| Formula | System | Theory | Length of the Ni-C bond being cleaved [Å] | Mayer bond index of the breaking Ni···C bond | Length of the H-O bond being cleaved [Å] | Mayer bond index of the breaking H···O bond | Length of the developing nickel–oxygen bond [Å] | MBO of the forming Ni–O bond |
|---|---|---|---|---|---|---|---|---|
| transition state of the gas-phase protolysis Ni(EtCp)2 + HCOOH → Ni(EtCp)(HCOO) + EtCpH | triplet path; EtCpH: 1-ethylcyclopentadiene | ωB97X-D3(BJ) | 2.25 | 0.83 | 1.24 | 0.43 | 2.03 | 0.43 |